Simulation summary

When CaYPd2In4 (space group Amm2) is calculated with DFT-r2SCAN, the reflectivity at 450 nm is 54 %, the reflectivity at 550 nm is 53 %, the reflectivity at 633 nm is 56 % and the reflectivity at 650 nm is 57 %. We ran r²SCAN+rVV10 on CsTl2SF (space group P21/m) and found that its S 3p PDOS per atom integrated over occupied states is 4.7, its S 3p-band center vs. VBM (occupied states) is -1.98 eV, its F 2p PDOS per atom integrated over occupied states is 5.7 and its F 2p-band center vs. VBM (occupied states) is -3.73 eV. We ran DFT-r2SCAN on Sr2PtGa7 (space group P-4m2) and found that its heat of formation is -0.57 eV per atom. When Cs3FeO3 (space group P21/c) is calculated with DFT-r2SCAN, the average spin moment ms per Fe site including the moments it induces is 4.89 Bohr magnetons. We ran r²SCAN+U+rVV10 on CsTlMoCl6 (space group P312) and found that its VB1–VB2 splitting in the spin channel of the VBM is 0.50 eV. We ran r²SCAN+U+rVV10 on NaMg2MnBr8 (space group P2/m) and found that its electron effective mass m* is 22.00 m_0. When La2Fe25P12 (space group Pbam) is calculated with DFT-r2SCAN, the avg. Bader charge (La) is 1.52 e, the avg. Bader charge (Fe) is 0.33 e and the avg. Bader charge (P) is -0.95 e. We ran r²SCAN+U on NaTlWF6 (space group P-31c) and found that its principal EFG component Vzz at the W site is 39.1 ×10²¹ V/m², its EFG asymmetry parameter η at the W site is 0.00, its principal EFG component Vzz at the F site is 8.00 ×10²¹ V/m² and its EFG asymmetry parameter η at the F site is 0.41.